First-principles data

| Compound | Symmetry | Case | observed | Method | Remark | Result |
|---|---|---|---|---|---|---|
| ZnAu$_{2}$SiS$_{4}$ | I-4, no. 82 | - | - | HSE06 with spin-orbit coupling | - | excess of the least direct gap over the band gap by HSE06 with spin-orbit coupling 0.05 eV; narrowing of HSE06's band gap by spin-orbit coupling 0.11 eV |
| (012)-oriented ordered Rb$_{0.25}$K$_{0.5}$Li$_{0.25}$Ge$_{0.5}$Si$_{0.5}$ surface | Pnma, no. 62 | - | - | r2SCAN | perhaps lowered by a distortion | surface energy 0.35 J/m2 |
| Ge$_{2}$S$_{3}$ | Cmcm, no. 63 | - | - | r2SCAN+rVV10 | - | calculated least direct gap 2.30 eV |
| rutile HfO2 | P42/mnm | no spin | HfO2 (monoclinic, P21/c): cohesive energy 7.81 eV per atom (atomization enthalpy at 298 K, thermochemical cycle); HfO2 (phase not stated): density 10.1 g/cm³ | r2SCAN+rVV10 | - | density 9.34 g/cm³; cohesive energy 7.94 eV/atom |
| Ti3MnFe4Co4Si4 | Fm-3m | - | - | r2SCAN | - | volume 11.3 Å³/atom |
| CaCoCH | P4$_{2}$/mmc, no. 131 | double counting: fixed, bands: pbesol, kelvin: 600 | - | PBEsol+DMFT at 600 K with a fixed double counting, paramagnetic | - | paramagnet's gap by DMFT 0.0 eV; mass enhancement by DMFT 1.60; electronic heat capacity coefficient γ by DMFT, per formula unit 10.1 mJ/(mol K²); paramagnet's largest lasting local moment along one axis by DMFT 0.35 μB; largest instantaneous local moment along one axis by DMFT 1.42 μB |
| TiV$_{2}$O$_{4}$ | P2/m, no. 10 | - | - | r2SCAN+U | - | energy of formation -2.60 eV/atom |
| Hf$_{2}$GeO$_{5}$ | Pnma, no. 62 | spin-restricted | - | r2SCAN+rVV10 | - | energy of formation -3.12 eV/atom |